DFT results

With PBEsol+SOC, we obtain for a substitutional bismuth impurity at the selenium site in rhombohedral ordered MgSe0.25Te0.75 (R3m, no. 160) (on 1 of 4 sublattice sites) (remark: doubtful: the moment doesn't fit the electron count, so bands are partly filled on this k-mesh) a net spin moment of the cell of 0.600 μB, a largest spin moment on one atom of 0.156 μB and a largest orbital moment on one atom, in size of 0.041 μB.
Calculations on a substitutional thallium impurity at the tin site in a sheet of SnPS3 (x_Tl = 16.7%) with SCAN (remark: doubtful) yield a net spin moment of the cell of 0.500 μB and a largest spin moment on one atom of 0.058 μB.
Calculations on a substitutional arsenic impurity at the selenium site (site 3 of 3) in monoclinic ordered GeS0.5Se1.5 (Cm, no. 8) (x_As = 16.7%) with DFT-LDA yield a net spin moment of the cell of 1 μB and a largest spin moment on one atom of 0.281 μB.
With r2SCAN meta-GGA, we obtain for a substitutional cobalt impurity at the silicon site in thortveitite-type In2Si2O7 (on 1 of 8 sublattice sites) a net spin moment of the cell of 5 μB and a largest spin moment on one atom of 3.126 μB.